Simulation summary

According to HSE, tetragonal ordered K0.25Rb0.75AgSe (I4mm, No. 107) (+3.6% shear deformation between [001] and [110]) has a calculated smallest direct gap of 1.388 eV, an elastic strain energy of 1.245 meV per atom and a τ of 0.392 GPa.
At the WC level, rhombohedral ordered K3AuSe0.5S1.5 (R3, No. 146) shows an electron band mass of 0.47 m_0.
At the GGA-PBEsol level, orthorhombic Al2InP3 (Imm2, No. 44) ((001) in-plane biaxial strain of -1.2%) shows a calculated band gap of 1.36 eV.
At the MGGAC level, monoclinic HgPbSrO2ICl (Cm, No. 8) shows an electron band mass of 1.20 m_0.
At the HSE12s level, rhombohedral In4ZnSb4S (R3m, No. 160) shows a calculated smallest direct gap of 0.321 eV and a directionally averaged hole effective mass (harmonic mean) of 0.080 m_0.
At the HSE level, triclinic VTaZnO6 (P1, No. 1) shows a calculated smallest direct gap of 4.169 eV.
According to GGA-PBEsol, Th2P2Se (P-3m1) has a single-crystal elastic constant C44 of 51.40 GPa, an isotropic Poisson ratio (VRH) of 0.364, a polycrystalline P-wave velocity of 3.936 km/s, an isotropic aggregate VS of 1.818 km/s and a Debye temperature from elastic constants of 208.4 K.
According to GGA-PBEsol, tetragonal Y2MgSiN4 (I-42m, No. 121) has a calculated smallest direct gap of 2.133 eV.
According to GGA-PBEsol, monoclinic ordered Al0.5Sc0.5N (C2/m, No. 12) ((100) in-plane biaxial strain of -3%) has a calculated smallest direct gap of 0.966 eV.
According to r²SCAN, tetragonal SnV (I4/mmm, No. 139) has a ρλ perpendicular to the c-axis of 10.99 10⁻¹⁶ Ω m², a ρλ figure of merit for c-axis transport of 58.42 10⁻¹⁶ Ω m² and an energy per atom referenced to the P6/mmm structure of 42.32 meV per atom.
At the GGA-PBEsol level, trigonal Sn2Ge7Si3 (P3m1, No. 156) shows a V/N of 23.9 A^3/atom.
According to vdW-DF-C09, trigonal Zn2Au2LaMg (P-3m1, No. 164) has a calculated band gap of 0.00 eV.
At the r2SCAN+rVV10 level, Sn4SiGe5 (Imm2) shows an electronic density of states near the Fermi level (within about 0.2 eV) of 0.051 states/eV per atom.
According to HSE, monoclinic HgPb2SeS2 (C2/c, No. 15) has a V/N of 27.1 A^3/atom.
At the GGA-PBEsol level, monoclinic GaNaAs (C2/m, No. 12) ((001) in-plane biaxial strain of -2%) (remark: without LO-TO splitting) shows a top zone-centre optical mode of 268 cm-1.
At the r²SCAN level, monoclinic ordered Mg0.25Zn0.5Cd0.25S0.75Se0.25 (Cm, No. 8) shows a ρ of 4.092 g/cm^3, a mean distance to the closest neighbouring atom of 2.396 Å, a lattice parameter along the a axis of 13.21 Å, a lattice parameter b of 3.965 Å, a unit cell dimension c of 6.964 Å and a conventional unit-cell parameter β of 99.97 degrees.